CH₂C(C)C(C)CHCHCC adsorbed on the Ru (0001) facet
functional: optB88-vdW//rev-vdW-DF2
remark: the same calculation in rev-vdW-DF2 missed its lab check
E_form using CH₄ gas and H₂ gas as references: 9.46 eV

interstitial molecular O₂ in low-density amorphous InGaZnO₄ (ρ = 4.75 g/cm³), site: beside a void, form at q = 0: triplet O₂, metal bonds: none on either O, E_C − E_F = 0 eV, reference: O₂(g)
functional: HISS
remark: a learned potential made the glass; not checked against measurements, and a related check on crystals missed; without dispersion; one site in one model
charged-state formation energy (q = 0): 0.00 eV
charged-state formation energy (q = -1): -0.80 eV
charged-state formation energy (q = -2): -1.22 eV

cyclo[CCCH₂CHCHCCHCH]* on Rh(111)
functional: RPBE//rev-vdW-DF2
remark: the same calculation in rev-vdW-DF2 missed its lab check
E_form using CH₄ gas and H₂ gas as references: 10.87 eV

Mo(CO)₃ adsorbed on the Mo (110) facet
functional: optB88-vdW//rev-vdW-DF2
remark: the same calculation in rev-vdW-DF2 missed its lab check
E_form using solid Mo and CH₄, H₂O and H₂ gases as references: 2.27 eV